formula & case & functional & remark & result \\
\hline
amorphous SiO$_{2}$ with 4.1 OH per 100 Å² of surface & H2O adsorbed on a full inhibitor layer of CF3COOH (bound by CF3COOH + OH* → C2O2F3* + H2O; 3.4 per nm²), 1.45 nm² periodic slab model & r2SCAN+rVV10 & one patch of a glass that a learned potential made; the slab has a lower form & shortest O–H distance between the molecule and the surface (O in the molecule, H in the surface) 1.61 Å; shortest H–O distance between the molecule and the surface (H in the molecule, O in the surface) 1.99 Å; net QTAIM (Bader) charge of the adsorbed species 0.05 e \\
native oxide of tungsten, modeled as amorphous WO$_{3}$ with 4.1 OH per nm² & tricarbonyl(1,3-cyclohexadiene)ruthenium adsorbed, 1.46 nm² periodic slab model & r2SCAN+rVV10 & one patch of a glass that a learned potential made & shortest O–H distance between the molecule and the surface (O in the molecule, H in the surface) 1.93 Å; net QTAIM (Bader) charge of the adsorbed species 0.03 e \\
amorphous MoO$_{3}$ surface bearing 4.1 OH groups per square nanometer, a model of the native oxide on Mo metal & H2O adsorbed on a full inhibitor layer of pyridine (bound by pyridine → C5H4N* + H*; 2.0 per nm²), 1.46 nm² periodic slab model & r2SCAN+rVV10 & a structure isn't fully relaxed; its electronic state is in doubt; one patch of a glass that a learned potential made & shortest O–H distance between the molecule and the surface (O in the molecule, H in the surface) 1.56 Å; shortest H–O distance between the molecule and the surface (H in the molecule, O in the surface) 1.77 Å; net QTAIM (Bader) charge of the adsorbed species 0.03 e \\